Simulation summary

r2SCAN gives Hf3In2Ga [No. 123] a magnetic moment of 0.00 μB/atom.

r2SCAN+D4 predicts that Zr2IrPtGeAs [No. 11] has an enthalpy of formation of -1.04 eV atom⁻¹.